Computed values

Calculations on atomic H adsorbed on a free monolayer of MoS2 (coverage 0.72 per nm²) with r2SCAN+rVV10 yield a surface distortion energy of 0.37 eV, an interaction term of the adsorption energy, with adsorbate and surface in their deformed geometries of -1.13 eV, a nonlocal dispersion component of E$_{ads}$ of -0.03 eV, a zero-point vibrational energy difference upon adsorption of 0.21 eV and a highest adsorbate harmonic frequency of 2136 1/cm.

With rev-vdW-DF2 with spin-orbit coupling, we obtain for a 4-layer stack of InSe in AbbA CaaC AbbA BaaB stacking (sites lettered from the bottom, anions in capitals) (remark: not checked against measurements) a calculated band gap E$_{g}$ of 0.59 eV.

Calculations on the reaction [C4H10O3P]* + Ru(tmm)(CO)3 → [C4H10O3P]Ru(tmm)(CO)2* + CO (Ru(tmm)(CO)3 = tricarbonyl(trimethylenemethane)ruthenium) at a full inhibitor layer of butylphosphonic acid (bound by BuPO3H2 → PC4H10O3* + ½ H2; 5.9 per nm²) on clean molybdenum (110) surface (10 Pa gas pressure, 1.54 nm² cell) with transition-state theory on optB88-vdW//r2SCAN+rVV10 (remark: not checked against measurements; from a constrained structure, not a true saddle; the final products' energy is unknown; with estimated vibrations) yield a common logarithm of the net per-site reaction rate in s⁻¹ at 150 °C, competition from other reactions ignored of -84.7, a common logarithm of the net per-site reaction rate in s⁻¹ at 250 °C, competition from other reactions ignored of -69.1 and a common logarithm of the net per-site reaction rate in s⁻¹ at 350 °C, competition from other reactions ignored of -58.4.

With DFT (r2SCAN), we obtain for an In atom (bonded to 5 O; to 6 O without the defect; 2.55 Å from the defect) at an O vacancy holding one H (charge -1; as H on metal; the missing O was bonded to 3 In and 1 Ga; nearest metals Ga at 2.3 Å, In at 2.3 Å, In at 2.4 Å, In at 2.5 Å and Zn at 3.1 Å) in amorphous multicomponent oxide with In, Ga and Zn cations in a mole ratio of 1:2:1 (remark: not checked against measurements; a learned potential made the glass; it may ionize in a larger cell; metals trap two of the electrons, and in HSE06 such forms are almost never as stable as charge +1; includes a lasting rearrangement of the glass; without the cell's charged background, about 0.2 eV higher per unit of positive charge; with the core hole its sign may differ) an In 1s binding energy shift without final-state effects, relative to the In average in the defect-free film of 0.00 eV and a ΔE$_{B}$(In 1s, initial state) with respect to the same site in the defect-free cell of 0.04 eV.

With DFT (r2SCAN), we obtain for interstitial C at the coincidence interface of Al3Sc(111) with Si-terminated 3C-SiC(111) (most stable solute position, Γ = 1/1.16 atoms/nm², 4:13 interface supercell, twisted by 13.9°, SiC lattice strained 4.1% and 4.1%) (remark: an idealized interface, with no sites tried inside the SiC) a r$_{min}$(C–Si) measured from the solute of 1.82 angstrom, a r$_{min}$(C–Al) measured from the solute of 1.89 angstrom, a Bader partial charge of the C impurity atom of -2.94 e and a Voronoi atomic volume of segregated C of 11.2 Å3.

With transition-state theory on r2SCAN+rVV10, we obtain for the reaction Mo(C6H6)2 → C12H11Mo* + H* (by C-H scission, with the H going to the surface's N) on bare TiN(100) (1.16 nm² cell, gas at 10 Pa) (remark: this method missed its lab check on sticking probabilities; with estimated vibrations) a log10 of the prefactor of the reaction from the adsorbed state in s⁻¹ at 250 °C of 12.4 and a log10(k/s⁻¹) from the adsorbed state at 250 °C of 2.4.

Calculations on the reaction Hf* + 4 F* + SiI4(g) → Hf vacancy + HfF3I(g) + SiFI3(g) at a top Hf atom (originally bonded to 6 F) on HfF4(100) (1.52 nm² cell) with ωB97M-V//r2SCAN+rVV10 (remark: r2SCAN+rVV10 missed its lab check on which materials etch) yield a ΔE$_{rxn}$ per atom removed (overall reaction) of 3.43 eV.

With r2SCAN+rVV10, we obtain for ZrO$_{2}$ in the monoclinic P21/c phase, Al substituting on 3.12% of cation sites and F on 1.56% of anion sites (fully relaxed, single Zr$_{31}$AlO$_{63}$F SQS) an effective coordination of Al atoms of 5.4, a mean bond length at Al sites of 1.935 angstrom, an effective coordination of Zr atoms of 6.7, a mean bond length at Zr sites of 2.138 angstrom, an effective coordination of O atoms of 3.4 and a mean bond length at O sites of 2.131 angstrom.